First-principles data

## TiCoNi2Al2 [Amm2], uniaxial strain ∥ [010]: +0.8%
DFT-LDA results
mean density of states in a window of roughly ±0.2 eV centred on E_F: 0.655 states/eV per atom

## Cs2CuAlCl6 [P4/mmm], on the lattice of Cs2CuAlBr6
DFT (PBE) results
mean density of states in a window of roughly ±0.2 eV centred on E_F: 0.066 states/eV per atom